We ran DD-r2SCAN on Cu on Al's site in rhombohedral LaAlO3 [R-3c] (net spin 2 μB at charge 0 and 1 μB at charge -1) (remark: such barriers missed their lab check, and real ones can be far lower) and found that its E_b (Marcus), electron capture, q = 0 is 1.60 eV, its classical activation energy for hole capture at charge -1, from the CC diagram is 0.50 eV and its E_b (Marcus), hole capture, q = -1 is 0.39 eV.

When the product complex of the gas-phase protolysis Co(EtCp)2 + HI → Co(EtCp)I + EtCpH (doublet; EtCpH: 1-ethylcyclopentadiene) is calculated with ωB97M-V//ωB97X-D3(BJ) (remark: not checked against measurements), the relative enthalpy ΔH at 298 K (isolated reactants taken as zero) is -53.3 kJ mol⁻¹.